Compound  Symmetry  Case  Theory  Shortest O-Cu interatomic distance [Å]
cubic Cu (copper)  Fm3̄m, #225  interstitial O paired with V substituting for Cu, supercell of 108 sites, pair distance 1.76 Å, 3 shared host neighbours, O with 3 neighbouring Cu  r2SCAN  1.86